First-principles data

Calculations on Ca2ZnIn3 in Cm with SevenNet-0 (machine-learned potential) (remark: without LO-TO splitting) yield a top zone-centre optical mode of 140 cm^-1.